DFT results

compound	symmetry	case	method	remark	surface energy [J/m²]
AgBi5Nb4O18 (silver bismuth niobium oxide)	Cm, No. 8	(111) surface	r2SCAN+rVV10	-	1.02
Ba3MgO4 (barium magnesium oxide)	Amm2, No. 38	(100) surface	r2SCAN	-	0.17
KNaSe3 (potassium sodium selenide)	Cmc21, No. 36	(110) surface	r2SCAN	-	0.25
(112) BiTa2O6F surface	Imma, No. 74	-	r2SCAN	perhaps lowered by a distortion	0.79
PdAu intermetallic	R-3m, No. 166	(02-21) surface	r2SCAN	-	1.38
(10-10) BI3 surface	P63/m, No. 176	-	r2SCAN+rVV10	-	0.13
YVFe11 intermetallic	Imm2, No. 44	(121) surface	r2SCAN	-	2.23
CrIr3	Pm-3m	(110) surface	r2SCAN	-	3.04
RbCuZrS3 (rubidium copper zirconium sulfide)	Cmcm, No. 63	(010) surface	r2SCAN	-	0.44
(111) half-Heusler MnNiSb surface	-	-	r2SCAN	-	1.38
BaAg2O2 (barium silver oxide)	I41/amd, No. 141	(103) surface	r2SCAN	-	0.71
(210) olivine-type Ca2SnS4 surface	-	-	r2SCAN+rVV10	-	0.73